First-principles data

Calculations on a single oxygen vacancy near the interface between (100)-oriented orthorhombic Hf0.5Zr0.5O2 and the amorphous Al2O3 beneath it (4.6 Å into the orthorhombic Hf0.5Zr0.5O2 from interface 2, at a site bonded to 1 Hf + 2 Zr) with hybrid DFT (HSE06) (remark: one site in one model; a metastable level; this method missed its lab check; includes rebonding) yield a vertical -1 → -2 transition level above the valence band maximum of orthorhombic Hf0.5Zr0.5O2 of 5.85 eV, a relaxation energy after the vertical transition from charge -1 to -2 of 0.79 eV, a vertical -2 → -1 transition level above the valence band maximum of orthorhombic Hf0.5Zr0.5O2 of 4.12 eV, a relaxation energy after the vertical transition from charge -2 to -1 of 0.94 eV and a ΔQ (-1/-2) of 6.3 amu^½ Å.